Simulation summary

monoclinic HfO2(001), aminated, with areal densities of 3.8 nm⁻² bridging NH2 and 3.8 nm⁻² bridging OH, recoil ejection of O from the surface, kick along the outward normal to the O atom, which has 3 O-Hf bonds to the surface and lies 2.63 Å below the highest atom, 1.06 nm² cell at 0 K, one trajectory after a recoil of 12.42 eV / r2SCAN molecular dynamics / force pulling the O back (at 4.45 fs) 2.45 eV/Å / force pulling the O back (at 9.15 fs) 3.86 eV/Å / force pulling the O back (at 13.42 fs) 4.61 eV/Å / force pulling the O back (at 19.33 fs) 4.16 eV/Å / force pulling the O back (at 26.44 fs) 1.81 eV/Å / force pulling the O back (at 33.15 fs) 1.63 eV/Å
clean Al(110) surface after addition of 1.1 O/nm², recoil ejection of O from the surface, kick along the outward normal to the O atom, which has 3 O-Al bonds to the surface and is outermost, 0.90 nm² cell at 0 K, one trajectory after a recoil of 9.075 eV / r2SCAN molecular dynamics / force pulling the O back (at 64.16 fs) 0.52 eV/Å / force pulling the O back (at 82.97 fs) 0.24 eV/Å